[r²SCAN+rVV10] CaY2Te2Se2 [P2/m], at 600 K: 50% thermal conductivity accumulation frequency = 48 cm^-1, 90% thermal conductivity accumulation frequency = 114 cm^-1
[r2SCAN] Zr5InPb3 [P63/mcm]: vibrational free energy at 50 K = 23 meV/atom, vibrational free energy at 100 K = 18 meV/atom, vibrational free energy at 200 K = -6 meV/atom, vibrational free energy at 298 K = -42 meV/atom, vibrational free energy at 600 K = -195 meV/atom, vibrational free energy at 1000 K = -458 meV/atom